Task: estimate the r2SCAN+rVV10 result for ErRbSSe in #160.
Answer: nearest neighbours (Er–S) 2.75 Å, nearest neighbours (Er–Se) 2.84 Å and nearest neighbours (Rb–S) 3.31 Å

Q: What does r2SCAN give for Ir₂Nb₃V₃ in #25?
A: The nearest neighbours (Nb–V) is 2.45 Å, the nearest neighbours (V–V) is 2.46 Å, the nearest neighbours (Nb–Nb) is 2.49 Å, the nearest neighbours (V–Ir) is 2.73 Å and the nearest neighbours (Nb–Ir) is 2.75 Å.

Task: estimate the r2SCAN result for Ni2IrPt in P4/mmm.
Answer: nearest neighbours (Ni–Ir) 2.57 Å and nearest neighbours (Ni–Pt) 2.63 Å

Task: estimate the r2SCAN result for In₃LaSr₂ in #65.
Answer: nearest neighbours (La–In) 3.40 Å and nearest neighbours (Sr–In) 3.47 Å

Task: estimate the r2SCAN result for HfSn2 in P6222.
Answer: nearest neighbours (Hf–Sn) 3.00 Å

Task: estimate the r2SCAN+rVV10 result for H₂BOF₃·H₂O in #14.
Answer: nearest neighbours (H–O) 0.97 Å and nearest neighbours (B–F) 1.38 Å

Task: estimate the r2SCAN result for CaEuF₈Li₂ in #82.
Answer: nearest neighbours (Li–F) 1.89 Å, nearest neighbours (Eu–F) 2.23 Å and nearest neighbours (Ca–F) 2.32 Å

Task: estimate the r2SCAN result for antifluorite diberyllium boride in #225.
Answer: nearest neighbours (Be–B) 1.98 Å

Q: What does r2SCAN give for Al₇Hf₃Pd₂ in #166?
A: The nearest neighbours (Pd–Al) is 2.56 Å, the nearest neighbours (Al–Al) is 2.58 Å, the nearest neighbours (Hf–Al) is 3.03 Å and the nearest neighbours (Hf–Pd) is 3.03 Å.

Q: What does r2SCAN give for HfS₅Sr₂Zn in #36?
A: The nearest neighbours (Zn–S) is 2.24 Å, the nearest neighbours (Hf–S) is 2.47 Å and the nearest neighbours (Sr–S) is 2.93 Å.

Q: What does r2SCAN+U give for AlFeO₃ in #148?
A: The nearest neighbours (Al–O) is 1.87 Å and the nearest neighbours (Fe–O) is 1.95 Å.

Task: estimate the r2SCAN result for InIrNbRh in #119.
Answer: nearest neighbours (Nb–Ir) 2.80 Å, nearest neighbours (Nb–Rh) 2.80 Å and nearest neighbours (Rh–In) 2.80 Å